First-principles data

[rev-vdW-DF2] surface reaction MoHCl3_ads → MoCl3_ads + H_ads on single-crystal Mo(110) (remark: further bonds break past the saddle): stretched Mo-H bond length in the TS geometry (bond breaking) = 2.50 Å, magnitude of the imaginary vibrational wavenumber at the saddle point, slab kept rigid = 543 cm-1, net Bader charge of the adsorbate at the transition state = -1.58 e, zero-point energy correction to the forward activation energy = -0.05 eV